First-principles data

| Formula | Symmetry | Theory | ρλ figure of merit along the worst transport axis [×10⁻¹⁶ Ω m²] |
|---|---|---|---|
| HoRuGe | Pnma | DFT (r2SCAN) | 28.4 |
| Ca2MgZn2 | No. 15 | DFT (r2SCAN) | 21.8 |
| BaPt2Ga4 | Immm | DFT (r2SCAN) | 23.7 |
| MoNi2Rh | Pmmn | DFT (r2SCAN) | 19.3 |